Simulation summary

| crystal | case | theory | remark | result |
|---|---|---|---|---|
| β-trisilicon tetranitride | silicon-site germanium, charge state -2 | r2SCAN | such values missed their lab check | N 1s E_B(defective) − E_B(pristine) in the initial-state picture for an atom 3.6 Å from the defect centre -0.80 eV; N 1s E_B(defective) − E_B(pristine) in the initial-state picture for an atom 3.7 Å from the defect centre -1.17 eV; Si 2p E_B(defective) − E_B(pristine) in the initial-state picture for an atom 3.7 Å from the defect centre -1.90 eV; N 1s E_B(defective) − E_B(pristine) in the initial-state picture for an atom 5.2 Å from the defect centre -1.20 eV |
| aluminium nitride | pair made of aluminum-site gallium and nitrogen-site oxygen, charge state +1 | r2SCAN | such values missed their lab check | initial-state N 1s core-level shift (CLS) in binding energy vs. pristine bulk, mean over 3 atoms 2.4 Å from the defect centre 0.89 eV; N 1s E_B(defective) − E_B(pristine) in the initial-state picture for an atom 2.9 Å from the defect centre 0.61 eV; N 1s E_B(defective) − E_B(pristine) in the initial-state picture for an atom 3.2 Å from the defect centre 0.60 eV; initial-state N 1s core-level shift (CLS) in binding energy vs. pristine bulk, mean over 2 atoms 3.7 Å from the defect centre 0.55 eV; initial-state N 1s core-level shift (CLS) in binding energy vs. pristine bulk, mean over 2 atoms 3.9 Å from the defect centre 0.52 eV |